First-principles data

At the harmonic transition-state theory on optB88-vdW//rev-vdW-DF2 level, the dissociation of adsorbed RhO(CH₂CHCH₂) into adsorbed Rh(CH₂CHCH₂) and O on Rh(100) (remark: the same calculation in rev-vdW-DF2 missed its lab check on barriers) shows a log10 kf(200 °C) in s⁻¹ of 11.3, a log10 kf(300 °C) in s⁻¹ of 11.7, a log10 kf(400 °C) in s⁻¹ of 12.0 and a common logarithm of the rate constant of the back reaction in s⁻¹ per site, at 300 °C and unit coverages of 10.0.

At the harmonic transition-state theory on RPBE//rev-vdW-DF2 level, the reaction Ru(CH2CHCHCH2)(PhEt)* + O* → Ru(cyclo[C(CH2CH2)CHCHCHCHCH])(CH2CHCHCH2)* + OH* on Ru(10-15) precovered with 5.9 O per nm² (1.69 nm² cell, PhEt: ethylbenzene) (remark: the layer rearranges into a higher form than its reference, and a lower one may exist; the search may have missed a lower arrangement of the layer; may be too fast, as any rise to the separated fragments isn't counted; further bonds break past the saddle) shows a log₁₀(k1/s⁻¹), forward step, per site with θ = 1 for each adsorbed reactant, T = 200 °C of -8.8, a log₁₀(k1/s⁻¹), forward step, per site with θ = 1 for each adsorbed reactant, T = 300 °C of -5.2 and a log₁₀(k1/s⁻¹), forward step, per site with θ = 1 for each adsorbed reactant, T = 400 °C of -2.7.

At the harmonic transition-state theory on rev-vdW-DF2 level, MoCl₅* → MoCl₄* + Cl* on Mo(321) precovered with 10.8 H/nm² (cell cross-section 1.11 nm^2) (remark: this method missed its lab check on clean surfaces' barriers; it may split as it lands; the saddle has no imaginary mode on a rigid slab; the layer rearranges into a higher form than its reference, and a lower one may exist; may be too fast, as any rise to the separated fragments isn't counted; further bonds break past the saddle) shows a log10 kf(200 °C) in s⁻¹ of 10.0, a log10 kf(300 °C) in s⁻¹ of 10.5 and a log10 kf(400 °C) in s⁻¹ of 10.8.

At the harmonic transition-state theory on optB88-vdW//rev-vdW-DF2 level, loss of a C atom from COH* to the Ir(100) surface, leaving OH* + C* (remark: the same calculation in rev-vdW-DF2 missed its lab check on barriers) shows a log10 kf(200 °C) in s⁻¹ of -1.3, a log10 kf(300 °C) in s⁻¹ of 1.1, a log10 kf(400 °C) in s⁻¹ of 2.8 and a common logarithm of the rate constant of the back reaction in s⁻¹ per site, at 300 °C and unit coverages of 0.0.

According to harmonic transition-state theory on rev-vdW-DF2, the reaction Al(Me-amd)* → Al* + Me-amd* on Al/Ru-terminated RuAl(110) (Me-amd: N,N'-dimethylacetamidinate) (remark: this method missed its lab check on barriers; DFT didn't follow the whole path) has a log10 kf(200 °C) in s⁻¹ of 2.9, a log10 kf(300 °C) in s⁻¹ of 4.1, a log10 kf(400 °C) in s⁻¹ of 5.0 and a common logarithm of the rate constant of the back reaction in s⁻¹ per site, at 300 °C and unit coverages of 8.0.

According to harmonic transition-state theory on r²SCAN+rVV10//rev-vdW-DF2, CH₃Cl* → CH₃* + Cl* on Al/Cu-terminated θ-CuAl₂(101) (remark: the same calculation in rev-vdW-DF2 missed its lab check on barriers) has a log10 kf(200 °C) in s⁻¹ of 6.5, a log10 kf(300 °C) in s⁻¹ of 7.4, a log10 kf(400 °C) in s⁻¹ of 8.1, a common logarithm of the rate constant of the back reaction in s⁻¹ per site, at 300 °C and unit coverages of -11.6 and a log10 of the reactive sticking probability at 300 °C of -4.7.

According to harmonic transition-state theory on RPBE//rev-vdW-DF2, the reaction Ni(iPr-amd)2* → Ni(iPr-amd)* + iPr-amd* on Al-terminated NiAl(100) (iPr-amd: N,N'-diisopropylacetamidinate) (remark: an adsorbed state has a lower form, perhaps behind a barrier; the path may rise further; only an estimate, as no saddle converged; the reactant is unbound in this method, so this means little) has a log10 kf(200 °C) in s⁻¹ of 8.7, a log10 kf(300 °C) in s⁻¹ of 9.3 and a log10 kf(400 °C) in s⁻¹ of 9.7.